Simulation summary

We ran r2SCAN-L on CuTeF6 (Fm-3m) and found that its average DOS within approximately ±0.2 eV of the Fermi level is 0.216 states/eV per atom.
We ran vdW-DF3-opt2 on BaAg3In (I4mm) and found that its average DOS within approximately ±0.2 eV of the Fermi level is 0.470 states/eV per atom.
We ran MS2 on WRuIr2 (P4/mmm) (on the lattice of WRuNi2) and found that its average DOS within approximately ±0.2 eV of the Fermi level is 0.419 states/eV per atom and its mean Fermi speed is 6.250 10⁵ m/s.
When Hf3Se (Cmcm) is calculated with HSE06 hybrid DFT, the average DOS within approximately ±0.2 eV of the Fermi level is 0.419 states/eV per atom.
When PtMnTe4 (P2/m) is calculated with HSE06 hybrid DFT (remark: not the ground state), the average DOS within approximately ±0.2 eV of the Fermi level is 0.304 states/eV per atom, the spin polarization near the Fermi level is 57.21 % and the maximum spin magnetic moment on a single atom is 4.162 μ_B.
When Ta3Ru (Pm-3n) (on the lattice of Mo3Ru) is calculated with r2SCAN meta-GGA, the average DOS within approximately ±0.2 eV of the Fermi level is 0.552 states/eV per atom.
When Hf2TaTiN2 (Amm2) (on the lattice of Hf2ZrTiN2) is calculated with DFT (PBEsol), the average DOS within approximately ±0.2 eV of the Fermi level is 0.425 states/eV per atom, the direction-averaged Drude plasma frequency is 3.772 eV and the product of resistivity and electron mean free path, averaged over directions is 15.81 10⁻¹⁶ Ω m².
When CrB4 (Immm) (+0.8% uniaxial strain along [100]) is calculated with AM05, the average DOS within approximately ±0.2 eV of the Fermi level is 0.114 states/eV per atom.
When beta-PdCu (-0.5% biaxial strain in the (111) plane) is calculated with HISS, the average DOS within approximately ±0.2 eV of the Fermi level is 0.177 states/eV per atom, the mean Fermi speed is 11.10 10⁵ m/s, the E(ε) − E(0) is 0.693 meV atom⁻¹ and the avg. in-plane stress (+ = tension) is -1.612 GPa.
We ran r2SCAN+SOC on PdNi2Ga (P4/mmm) (+1.6% biaxial strain in the (110) plane) and found that its average DOS within approximately ±0.2 eV of the Fermi level is 0.652 states/eV per atom, its maximum spin magnetic moment on a single atom is 0.472 μ_B and its maximum magnitude of the site-projected orbital moment is 0.032 μ_B.
When Ta2NbIr (Fm-3m) is calculated with r2SCAN meta-GGA, the average DOS within approximately ±0.2 eV of the Fermi level is 0.347 states/eV per atom and the mean Fermi speed is 3.707 10⁵ m/s.
We ran WC on PtPd2In (P4/mmm) and found that its average DOS within approximately ±0.2 eV of the Fermi level is 0.789 states/eV per atom and its mean Fermi speed is 3.648 10⁵ m/s.